Simulation summary

Within HSE, substitutional In on the Ga site complexed with substitutional Mn on the Ga site (In_Ga–Mn_Ga) in hexagonal GaN (charge -1, spin 5/2, about Cs symmetry, nucleus: N with 2 Ga at 1.88 to 1.89 Å, 1 Mn at 2.06 Å and 1 In at 2.08 Å, 2.06 Å from the atom with the most spin) is found to have a principal component of A(¹⁴N) with the smallest absolute value of 1.12 MHz, an intermediate-magnitude principal value of the ¹⁴N hyperfine tensor of 1.26 MHz, a principal ¹⁴N hyperfine coupling constant of largest magnitude of 2.16 MHz and a part of the ¹⁴N hyperfine constant a_iso due to core-electron spin polarization of -0.34 MHz.
Zn on Al's site next to Zn on Al's site in wurtzite AlN (space group P63mc) (charge 0, spin 1, about Cs symmetry, nucleus: N with 3 Al at 1.85 to 1.89 Å and 1 Zn at 1.97 Å, 3.24 Å from the atom with the most spin, mean of 2 alike) was studied in HSE (remark: sensitive to the k-mesh), where its principal component of A(¹⁴N) with the smallest absolute value equals -0.08 MHz, its intermediate-magnitude principal value of the ¹⁴N hyperfine tensor equals -0.13 MHz, its principal ¹⁴N hyperfine coupling constant of largest magnitude equals 4.88 MHz and its part of the ¹⁴N hyperfine constant a_iso due to core-electron spin polarization equals -1.60 MHz.
Within HSE, substitutional C on the N site complexed with substitutional O on the N site (C_N–O_N) in h-BN (at the measured lattice, charge +1, spin 1/2, about Cs symmetry, nucleus: N with 3 B at 1.43 to 1.46 Å, 2.53 Å from the atom with the most spin) is found to have a principal component of A(¹⁴N) with the smallest absolute value of -0.38 MHz, an intermediate-magnitude principal value of the ¹⁴N hyperfine tensor of -0.92 MHz, a principal ¹⁴N hyperfine coupling constant of largest magnitude of 3.64 MHz and a part of the ¹⁴N hyperfine constant a_iso due to core-electron spin polarization of -1.49 MHz.